formula; system; theory; remark; result
gaseous LaI2; name: lanthanum diiodide; ωB97M-V without VV10//ωB97X-D3(BJ); -; dipole moment 5.25 D
gaseous InCl(NH2)2; name: diamidochloroindium; ωB97M-V without VV10//ωB97X-D3(BJ); -; dipole moment 3.33 D
gaseous W(NO); name: nitrosyltungsten; ωB97M-V without VV10//ωB97X-D3(BJ); "a ground state's spin is unsure; spin-contaminated"; dipole moment 5.19 D
gaseous MoO2(HCOO)Cl; -; ωB97X-D3(BJ); -; dipole moment 3.50 D
gaseous TiF4(NH3); name: amminetetrafluorotitanium; ωB97M-V without VV10//ωB97X-D3(BJ); -; dipole moment 5.25 D
gaseous NtBu; name: tert-butylnitrene; ωB97M-V without VV10//ωB97X-D3(BJ); -; dipole moment 2.20 D
gaseous Mo(CO)2(PH3); name: dicarbonyl(phosphine)molybdenum; ωB97M-V without VV10//ωB97X-D3(BJ); -; dipole moment 5.85 D
an isolated pair of neutral F and Br atoms; lowest electronic state found, positive if the Br end is positive; scalar-relativistic r²SCAN; -; dipole moment (1.6 Å apart) 0.66 D
gaseous RuMeCl2; name: dichloro(methyl)ruthenium; ωB97M-V without VV10//ωB97X-D3(BJ); -; dipole moment 1.06 D
gaseous Bi(OH)2; -; PBE0-D3(BJ); -; "dipole moment 1.19 D; HOMO energy -5.59 eV; calculated HOMO-LUMO gap 3.02 eV; zero-point energy 65.7 kJ/mol; standard entropy at 298 K 327 J/(mol K); harmonic wavenumber of the strongest infrared band 3878 cm-1"
gaseous GeF4(OH2); -; PBE0-D3(BJ); -; "dipole moment 4.44 D; HOMO energy -11.06 eV; calculated HOMO-LUMO gap 9.49 eV; zero-point energy 92.1 kJ/mol; standard entropy at 298 K 375 J/(mol K); harmonic wavenumber of the strongest infrared band 509 cm-1"
gaseous Pt(CH3O)Cl(CO)2; -; ωB97X-D3(BJ); -; dipole moment 3.74 D
gaseous AlMe2(OEt); name: ethoxodimethylaluminium; ωB97M-V without VV10//ωB97X-D3(BJ); -; dipole moment 0.94 D
gaseous MoBr; -; PBE0-D3(BJ); -; "dipole moment 4.64 D; HOMO energy -6.14 eV; calculated HOMO-LUMO gap 3.43 eV; zero-point energy 1.6 kJ/mol; standard entropy at 298 K 270 J/(mol K); harmonic wavenumber of the strongest infrared band 265 cm-1"
an isolated pair of neutral Rb and Mo atoms; lowest electronic state found, positive if the Mo end is positive; scalar-relativistic r²SCAN; -; "dipole moment (1.4 Å apart) -0.07 D; dipole moment (1.5 Å apart) -0.43 D; dipole moment (1.6 Å apart) -0.76 D; dipole moment (1.8 Å apart) -1.92 D; dipole moment (2 Å apart) -5.78 D; dipole moment (2.2 Å apart) -5.79 D"
gaseous Si(iPr)F3; name: trifluoro(isopropyl)silane; ωB97M-V without VV10//ωB97X-D3(BJ); -; dipole moment 2.58 D
gaseous Zn(NMe2)(OH); -; PBE0-D3(BJ); -; "dipole moment 1.69 D; HOMO energy -5.89 eV; calculated HOMO-LUMO gap 5.07 eV; zero-point energy 247.7 kJ/mol; standard entropy at 298 K 364 J/(mol K); harmonic wavenumber of the strongest infrared band 2956 cm-1"
gaseous RuOI; name: iodooxoruthenium; ωB97M-V without VV10//ωB97X-D3(BJ); a ground state's spin is unsure; dipole moment 2.79 D
gaseous Hf(CH3)2Cp2; -; ωB97X-D3(BJ); -; dipole moment 1.90 D
V–Br pair (neutral atoms, isolated); lowest state found, a positive value means Br is the positive end of the dipole; scalar-relativistic r²SCAN; -; "dipole moment (0.6 Å apart) 2.29 D; dipole moment (0.7 Å apart) 2.00 D; dipole moment (0.8 Å apart) 0.01 D; dipole moment (0.9 Å apart) 0.97 D; dipole moment (1 Å apart) 0.14 D; dipole moment (1.1 Å apart) 0.67 D"
an isolated pair of neutral Kr and La atoms; lowest electronic state found, positive if the La end is positive; scalar-relativistic r²SCAN; -; "dipole moment (0.8 Å apart) 0.68 D; dipole moment (0.9 Å apart) 0.94 D; dipole moment (1 Å apart) 0.90 D; dipole moment (1.1 Å apart) 0.85 D; dipole moment (1.2 Å apart) 2.44 D; dipole moment (1.3 Å apart) 0.77 D"
gaseous [AgMe]2; -; PBE0-D3(BJ); -; "dipole moment 4.93 D; HOMO energy -5.71 eV; calculated HOMO-LUMO gap 3.19 eV; zero-point energy 183.8 kJ/mol; standard entropy at 298 K 394 J/(mol K); harmonic wavenumber of the strongest infrared band 656 cm-1"
Mn–Zr pair (neutral atoms, isolated); lowest state found, a positive value means Zr is the positive end of the dipole; scalar-relativistic r²SCAN; -; dipole moment (2 Å apart) 1.57 D
Ni–Rh pair (neutral atoms, isolated); lowest state found, a positive value means Rh is the positive end of the dipole; scalar-relativistic r²SCAN; -; "dipole moment (0.7 Å apart) 0.73 D; dipole moment (0.8 Å apart) 0.74 D; dipole moment (0.9 Å apart) 0.72 D; dipole moment (1 Å apart) 0.68 D; dipole moment (1.1 Å apart) 0.57 D; dipole moment (1.2 Å apart) 2.06 D"